We ran r²SCAN+rVV10 on SrGdAgTe3 (Cmcm) and found that its mean Bader basin volume (Ag) is 22.1 Å³, its mean Bader basin volume (Sr) is 20.8 Å³, its mean Bader basin volume (Gd) is 18.6 Å³ and its mean Bader basin volume (Te) is 41.3 Å³.